Calculated properties

Compound  Symmetry  System  Method  Remark  Surface energy [J/m^2]
Ti4GaAlN2  P-6m2, no. 187  (11-20) surface, slab thickness = 4.5 Å  r2SCAN meta-GGA  -  2.3
Zn2WO4  C2/c, no. 15  (001) surface, slab thickness = 10.8 Å  DFT (PBEsol)  doubtful: the cells may differ in a second way, such as a distortion that only some of them made, so their differences needn't come from the stated change  0.9
Rh3CoGa4  P4/mmm  (110) surface, 6.3 Å film  HSE06 hybrid DFT  doubtful: it includes the strain energy of another functional's geometry  1.4
La5RuTe4  I4/m, no. 87  (001) surface, slab thickness = 12.8 Å  PET-OMAD-S (machine-learned potential)  -  0.4